HSE06 predicts that Ti7Co6 (#166) (remark: doubtful: it includes the strain energy of another functional's geometry) has a ΔEf of -0.01 eV atom⁻¹.
r2SCAN+rVV10 gives Pb2CdSnTe4 (P2/m) a ΔEf of -0.41 eV atom⁻¹.